| Crystal | Space group | System | Functional | Remark | Net spin moment of the cell [μB] | Largest spin moment on one atom [μB] |
|---|---|---|---|---|---|---|
| SnGe5 | P63mc | Bi substituting for Ge (site 4 of 5), 1 in 40 | DFT (LDA) | doubtful | 0.000 | 0.000 |
| Ba3NiO4 | R-3c | tin substituting for nickel, 1 in 4 | optB88-vdW | - | 6 | 1.259 |